Computed values

When the band of the Hf-O stretch of OH bonded to Hf (mixed with the motion of the slab's own bonds; one mode per cell) at the reacting site after the step O-HfBr3* + H2O → O-HfBr2(OH)* + HBr (earlier: HfBr4 binds at O-H and loses Br as HBr) on Q³ α-cristobalite SiO₂(101) surface (4.9 SiOH nm⁻²) (1.6 nm² supercell) is calculated with r2SCAN+rVV10 (remark: such values missed their lab check in r2SCAN+rVV10; the product may have lower forms; less sure, as it couples to atoms that were held), the harmonic wavenumber is 738 cm-1 and the harmonic wavenumber with D in place of H is 706 cm-1.